Simulation summary

| crystal | space group | case | method | remark | result |
|---|---|---|---|---|---|
| bixbyite In2O3 | Ia-3 | C on O's site next to a vacancy of O, in the lowest form on its migration path | r2SCAN | depends on the cell's size; a rival form or path lies close; not checked against measurements | lowest eigenvalue of the elastic dipole tensor in charge state 0 (positive for lattice expansion) 5.9 eV; intermediate principal elastic dipole component, charge 0 (sign convention: positive = expansive) 9.8 eV; largest eigenvalue of the defect force-dipole tensor at charge 0 (positive when the defect expands the lattice) 11.6 eV |
| alpha-Al2O3 | R-3c | P on Al's site, in its lowest form at each charge | HSE06 | not checked against measurements | minimum principal component of the elastic dipole tensor, charge state +2, Fermi level at the valence band maximum (positive for expansion) -9.5 eV; elastic dipole tensor, middle principal component, q = +2, E$_F$ at VBM, positive if the defect expands the lattice -9.5 eV; highest elastic dipole principal value for the defect with charge +2, Fermi level at the top of the valence band (expansion positive) 8.0 eV |
| beta-Ga2O3 | C2/m | In on Ga's site next to a vacancy of Ga, in its lowest form at each charge | HSE06 | the supercell may bias an open shell's anisotropy; not checked against measurements | minimum principal component of the elastic dipole tensor, charge state -2, Fermi level at the valence band maximum (positive for expansion) -3.1 eV; elastic dipole tensor, middle principal component, q = -2, E$_F$ at VBM, positive if the defect expands the lattice 13.2 eV; highest elastic dipole principal value for the defect with charge -2, Fermi level at the top of the valence band (expansion positive) 17.6 eV |
| InGaZnO4 | P2/m | Mg on Zn's site next to interstitial F, with its cations ordered, in its lowest form at each charge | HSE06 | not checked against measurements | minimum principal component of the elastic dipole tensor, charge state -1, Fermi level at the valence band maximum (positive for expansion) 1.3 eV; elastic dipole tensor, middle principal component, q = -1, E$_F$ at VBM, positive if the defect expands the lattice 10.0 eV; highest elastic dipole principal value for the defect with charge -1, Fermi level at the top of the valence band (expansion positive) 13.0 eV |
| β-Si3N4 | P63/m | interstitial H next to interstitial O, in its lowest form at each charge | DD-r²SCAN | not checked against measurements | minimum principal component of the elastic dipole tensor, charge state +1, Fermi level at the valence band maximum (positive for expansion) 3.3 eV; elastic dipole tensor, middle principal component, q = +1, E$_F$ at VBM, positive if the defect expands the lattice 3.4 eV; highest elastic dipole principal value for the defect with charge +1, Fermi level at the top of the valence band (expansion positive) 9.4 eV |
| ordered Hf$_{0.5}$Zr$_{0.5}$O$_2$ | Pc | germanium interstitial ($\mathrm{Ge_{i}}$), alloy with ordered site occupancies, in the most stable geometry found along its diffusion pathway | HSE06 | a rival form or path lies close; not checked against measurements | lowest eigenvalue of the elastic dipole tensor in charge state 0 (positive for lattice expansion) 8.3 eV; intermediate principal elastic dipole component, charge 0 (sign convention: positive = expansive) 20.7 eV; largest eigenvalue of the defect force-dipole tensor at charge 0 (positive when the defect expands the lattice) 33.5 eV |
| magnesia | Fm-3m | lithium–vacancy complex ($\mathrm{Li_{Mg}}$–$\mathrm{V_{Mg}}$), most stable configuration of each charge state | HSE06 | the pair may not be bound; the supercell may bias an open shell's anisotropy; not checked against measurements | minimum principal component of the elastic dipole tensor, charge state -2, Fermi level at the valence band maximum (positive for expansion) 3.0 eV; elastic dipole tensor, middle principal component, q = -2, E$_F$ at VBM, positive if the defect expands the lattice 5.3 eV; highest elastic dipole principal value for the defect with charge -2, Fermi level at the top of the valence band (expansion positive) 6.7 eV |
| α-quartz GeO2 | P3121 | N on O's site, in its lowest form at each charge | HSE06 | not checked against measurements | minimum principal component of the elastic dipole tensor, charge state -1, Fermi level at the valence band maximum (positive for expansion) -1.7 eV; elastic dipole tensor, middle principal component, q = -1, E$_F$ at VBM, positive if the defect expands the lattice 0.6 eV; highest elastic dipole principal value for the defect with charge -1, Fermi level at the top of the valence band (expansion positive) 2.0 eV |